First-principles data

With HSE06 hybrid DFT, we obtain for Be4CdTe5 (I-4m2) (-0.8% uniaxial strain along [001]) a mean atomic volume of 24.5 Å^3/atom.
With HSE06 hybrid DFT, we obtain for Pb2CdS3 (P-3m1) a theoretical energy band gap of 1.33 eV.
Calculations on Y₂PtCd (Fm3̄m) with r2SCAN meta-GGA yield a mean atomic volume of 23.1 Å^3/atom.
With DFT (PBEsol), we obtain for ScHfN (P-6m2) a lowest zone-centre optic mode frequency (negative when imaginary) of 45.24 cm⁻¹, an e-ph resistivity at room temperature (I ∥ ab) of 28.34 uOhm cm, a c-axis resistivity due to electron-phonon scattering at room temperature of 57.15 uOhm cm, a dimensionless electron–phonon coupling λel-ph of 0.363 and an electron mean free path at room temperature of 10.47 nm.
With rVV10, we obtain for ordered TiS₁.₅Te₀.₅ (P3m1) (remark: without LO-TO splitting) a highest Γ-point phonon frequency of 356 cm⁻¹.
With MS-B86bl, we obtain for ScCu₂Ga₃ (P6/mmm) an E_f of -0.35 eV/atom.
With DFT (PBEsol), we obtain for Zr₂Zn₃Ga (Pmm2) an electronic density of states near the Fermi level (within about 0.2 eV) of 0.518 states/eV per atom, a VRH shear modulus G of 83.64 GPa, a Hill-averaged Young's modulus of 203.9 GPa, a direction-averaged Drude plasma frequency of 3.435 eV, an orientation-averaged ρλ product of 16.67 10⁻¹⁶ Ω m² and a VRH Poisson's ratio of 0.219.
With LAK, we obtain for Ta₂CrIr (P4/mmm) a mean atomic volume of 15.9 Å^3/atom.
Calculations on NaAg3ZrSe4 (P-43m) (-2% biaxial strain in the (111) plane) with DFT-LDA yield a mean atomic volume of 25.5 Å^3/atom.
Calculations on MgTiPdIn (F4̄3m) with OFR2 yield an E_f of -0.34 eV/atom.
With SevenNet-0 (machine-learned potential), we obtain for NbMoRuPt (Ama2) an E_f of -0.32 eV/atom.
With PBEsol+SOC, we obtain for TaZr₃C₂N₂ (P6̄m2) (on the lattice of TaNb3C2N2) an electronic density of states near the Fermi level (within about 0.2 eV) of 0.348 states/eV per atom.
With SG4, we obtain for rock-salt PbTe (Fm-3m) (+1.2% uniaxial strain along [111]) an elastic strain energy of 0.558 meV/atom and a stress along the uniaxial loading direction (positive for tension) of 0.465 GPa.
With DFT (PBEsol), we obtain for ReB₃ (rhenium triboride) (R3̄m) an E_f of -0.12 eV/atom.
Calculations on IrRuCu₂Al₄ (P3m1) with DFT (PBEsol) yield a lowest zone-centre optic mode frequency (negative when imaginary) of 64.99 cm⁻¹.
Calculations on SrTiPt₂Ga (I4̄m2) (-1% biaxial strain in the (001) plane) with r2SCAN-L yield an electronic density of states near the Fermi level (within about 0.2 eV) of 0.999 states/eV per atom, an elastic strain energy of 1.830 meV/atom and a mean in-plane normal stress in the tension-positive convention of -1.135 GPa.
Calculations on SrLaZn₃In (P3m1) with HSE06 hybrid DFT yield an electronic density of states near the Fermi level (within about 0.2 eV) of 0.482 states/eV per atom, a VRH shear modulus G of 25.09 GPa, a Hill-averaged Young's modulus of 62.61 GPa, an elastic stiffness constant C11 of 95.48 GPa, an elastic stiffness constant C12 of 23.26 GPa and an elastic stiffness constant C13 of 23.58 GPa.
With PET-OMAD-S (machine-learned potential), we obtain for Sc₃ZnN (Pm3̄m) a mean atomic volume of 16.5 Å^3/atom.
With r2SCAN meta-GGA, we obtain for ZrCuSn (P6₃mc) (+0.5% biaxial strain in the (0001) plane) a mean atomic volume of 18.9 Å^3/atom.
With DFT (PBEsol), we obtain for Pb3ZnS2Se2 (R3m) (on the lattice of Pb3CdS2Se2) (remark: without LO-TO splitting) a highest Γ-point phonon frequency of 223 cm⁻¹.
Calculations on RbSr2O6I (R-3) with r2SCAN+D4 yield a theoretical energy band gap of 3.47 eV.
With DFT (PBEsol), we obtain for LaYRhNi (Amm2) a VRH Poisson's ratio of 0.383, a longitudinal wave velocity of the polycrystalline aggregate of 3.779 km s⁻¹, an isotropic aggregate VS of 1.645 km s⁻¹ and a Debye temperature derived from elastic moduli of 200.5 K.
Calculations on Ti₂Ir (I4/mcm) with DFT (PBEsol) yield a mean atomic volume of 16.5 Å^3/atom.
With DFT (PBEsol), we obtain for Al₃Ru₂ (P3̄m1) an electronic density of states near the Fermi level (within about 0.2 eV) of 0.367 states/eV per atom.